Computed values

We ran evGW0@r2SCAN on MgCdZnSe3 (P63mc) (at 1.5 GPa) and found that its onset of strong absorption (10 per μm) is 3.904 eV, its reflectance at 589 nm is 16.79 %, its refractive index at 589 nm is 2.389, its extinction coefficient at 589 nm is 0.000, its refractive index at 193 nm is 2.504 and its extinction coefficient at 193 nm is 1.474.